Simulation summary

| Crystal | Space group | Case | Method | Remark | Isotropic ¹¹B hyperfine coupling constant [MHz] | ¹¹B anisotropic hyperfine constant b (A∥ = a + 2b) [MHz] |
|---|---|---|---|---|---|---|
| BN | F-43m | C on N's site next to interstitial H, charge -1, spin 1/2, about Cs symmetry, nucleus: B with 1 C at 1.56 Å and 3 N at 1.58 to 1.59 Å, 2.16 Å from the atom with the most spin | r²SCAN on HSE06 geometries | this charge is never the stable one; in a test radical the isotropic part was over 25% off the all-electron value | 26.4 | 2.02 |